* BiPdAuO₄ (C2/c): PBE theoretical band gap E_g 0.00 eV
* Hf2Pt2In (P42/mnm): r2SCAN theoretical band gap E_g 0.00 eV
* Re₃SiAs₆ (Fmm2): r2SCAN+rVV10 theoretical band gap E_g 0.45 eV
* cubic BaPtAs: HSE06 theoretical band gap E_g 0.00 eV